DFT results

Within r2SCAN on r2SCAN+rVV10 geometries, an S atom (in F3S; bonded to 3 F, and to Co of the surface) of reacted SF6 (split into F3S (on Co) and 3 × F (on Si)) on adsorbate-free (111) surface of CoSi$_2$ with Si/Co/Si as its top three atomic layers (coverage 0.91 × 10¹⁴ cm⁻²) (remark: other products may be lower) is found to have a Q$_{Bader}$ of S (ground state) of 2.04 e, a QTAIM charge of S in the presence of the core hole, including the hole's charge of 1.32 e and a number of electrons gained by the adsorbate on core-hole formation from Bader analysis, which overestimates the charge transfer of 1.13.